DFT results

Ca2PdAs (space group P21/m) was studied in r2SCAN, where its absorption of a small sphere in water (400 to 700 nm) equals 17 μm²/μm³ and its absorption of a small sphere in water (700 to 1350 nm) equals 4.5 μm²/μm³.
CuZnAl4 (space group I41/amd) was studied in r2SCAN, where its absorption of a small sphere in water (400 to 700 nm) equals 4.9 μm²/μm³ and its absorption of a small sphere in water (700 to 1350 nm) equals 8.4 μm²/μm³.
Within r2SCAN, Mg2TiZn6 (space group P6/mmm) is found to have an absorption of a small sphere in water (400 to 700 nm) of 11 μm²/μm³ and an absorption of a small sphere in water (700 to 1350 nm) of 3.3 μm²/μm³.
NbRh2Pd (space group P4/mmm) was studied in r2SCAN, where its absorption of a small sphere in water (400 to 700 nm) equals 6.3 μm²/μm³ and its absorption of a small sphere in water (700 to 1350 nm) equals 2.4 μm²/μm³.
La2FeAgC (space group P4/mmm) was studied in r2SCAN, where its absorption of a small sphere in water (400 to 700 nm) equals 21 μm²/μm³ and its absorption of a small sphere in water (700 to 1350 nm) equals 7.6 μm²/μm³.
BaLaIr (space group R-3m) was studied in r2SCAN+rVV10, where its absorption of a small sphere in water (400 to 700 nm) equals 17 μm²/μm³ and its absorption of a small sphere in water (700 to 1350 nm) equals 9.2 μm²/μm³.
Within r2SCAN, Sr2RhGa7 (space group P-4m2) is found to have an absorption of a small sphere in water (400 to 700 nm) of 14 μm²/μm³ and an absorption of a small sphere in water (700 to 1350 nm) of 6.2 μm²/μm³.
Sc3GaS2 (space group Immm) was studied in r2SCAN, where its absorption of a small sphere in water (400 to 700 nm) equals 21 μm²/μm³ and its absorption of a small sphere in water (700 to 1350 nm) equals 6.7 μm²/μm³.